Simulation summary

At the PET-OMAD-S (machine-learned potential) level, PbCdPSb (R3m) shows a single-crystal elastic constant C11 of 47.04 GPa, a single-crystal elastic constant C12 of 47.56 GPa, a single-crystal elastic constant C13 of 34.00 GPa, a single-crystal elastic constant C33 of 60.73 GPa and a single-crystal elastic constant C44 of 12.07 GPa. At the PET-MAD-S 1.6+D3(BJ) (machine-learned potential) level, YTaBr2Cl6 (P1) shows an atomic volume of 29.2 A^3/atom. According to r2SCAN+rVV10, Cu3GeO4 (Cm) (at 12 gigapascals) has an electronic density of states near the Fermi level (within about 0.2 eV) of 0.782 states/eV per atom. At the PBE+D3(BJ) level, Mo3WTe8 (Pm) (+2% [010] uniaxial strain) shows an electronic density of states near the Fermi level (within about 0.4 eV) of 0.346 states/eV per atom, an elastic strain energy of 3.390 meV per atom and a longitudinal stress in uniaxial tension (+) or compression (−) of 1.982 GPa. At the PBE+D3(BJ) level, AlLiSe2 (R-3m) shows a formation energy per atom of -1.06 eV per atom. According to PET-OMAD-S+D3(BJ) (machine-learned potential), BiBr (C2/m) (constrained to the BiI lattice) has a lowest Γ-point phonon frequency excluding acoustic modes (imaginary reported as negative) of 11.63 cm^-1. At the MACE-MPA-0 (machine-learned potential) level, SnTaBa2O6 (P4/mmm) shows a lowest Γ-point phonon frequency excluding acoustic modes (imaginary reported as negative) of -57.71 cm^-1. At the MACE-MPA-0 (machine-learned potential) level, Sn2PdLi (Fm-3m) shows a Voigt–Reuss–Hill shear modulus of 12.84 GPa, a Hill Young's modulus EH of 36.20 GPa, a single-crystal elastic constant C11 of 83.66 GPa, a single-crystal elastic constant C12 of 58.45 GPa, a single-crystal elastic constant C44 of 13.00 GPa and a νH of 0.410.